DFT results

PtCu (Cmmm), external pressure of 12 GPa by MEAM (force field) => enthalpy difference with respect to the CsCl-type structure 30.86 meV per atom
TiNi (R-3m), external pressure of 9 GPa by PET-OMAD-S (machine-learned potential) => enthalpy difference with respect to the CsCl-type structure 232.0 meV per atom